According to r2SCAN, the (O$_{C}$–P$_{Si}$) defect complex in beta-SiC (3C polytype, charge +1, C3v symmetry, atom: the defect's O, with 3 Si as neighbours) has a single-atom (Einstein) wavenumber (stiffest axis, with all other atoms held) of 514 cm-1, a single-atom (Einstein) wavenumber (middle axis, with all other atoms held) of 504 cm-1 and a single-atom (Einstein) wavenumber (softest axis, with all other atoms held) of 445 cm-1.
At the r2SCAN level, the (Si$_{B}$–H$_{i}$) defect complex in cubic BN (charge 0, C3v symmetry, atom: the defect's Si, with 1 H and 4 N as neighbours) shows a single-atom (Einstein) wavenumber (stiffest axis, with all other atoms held) of 691 cm-1, a single-atom (Einstein) wavenumber (middle axis, with all other atoms held) of 678 cm-1 and a single-atom (Einstein) wavenumber (softest axis, with all other atoms held) of 677 cm-1.